Fe-Pd compound Fe2Pd7 (space group No. 12), (3 1 1)-oriented surface; r2SCAN; surface energy σ 1.58 J m⁻²
AgCuZnGeSe4 (space group No. 82), (1 2 3)-oriented surface; r2SCAN (remark: may be polar); surface energy σ 0.47 J m⁻²
Nd2HfBO2N3 (space group No. 62), (1 2 0)-oriented surface; r2SCAN (remark: perhaps lowered by a distortion); surface energy σ 1.06 J m⁻²
Sr3SnTe4 (space group Cmmm), (421) surface; r2SCAN; surface energy σ 0.43 J m⁻²